Computed values

With HSE06 with spin–orbit coupling, we obtain for conduction electrons in SrAg2O4 in I41/a an absolute Seebeck coefficient S(T = 900 K) at doping level N = 1e+18 cm⁻³ of -745 μV K⁻¹, an absolute Seebeck coefficient S(T = 900 K) at doping level N = 1e+19 cm⁻³ of -546 μV K⁻¹, an absolute Seebeck coefficient S(T = 900 K) at doping level N = 1e+20 cm⁻³ of -349 μV K⁻¹ and an absolute Seebeck coefficient S(T = 900 K) at doping level N = 1e+21 cm⁻³ of -156 μV K⁻¹.

Calculations on p-type conduction in Sr2ZnGe2OS6 in P-421m with HSE06 with spin–orbit coupling yield an absolute Seebeck coefficient S(T = 900 K) at doping level N = 1e+18 cm⁻³ of 794 μV K⁻¹, an absolute Seebeck coefficient S(T = 900 K) at doping level N = 1e+19 cm⁻³ of 595 μV K⁻¹, an absolute Seebeck coefficient S(T = 900 K) at doping level N = 1e+20 cm⁻³ of 397 μV K⁻¹ and an absolute Seebeck coefficient S(T = 900 K) at doping level N = 1e+21 cm⁻³ of 198 μV K⁻¹.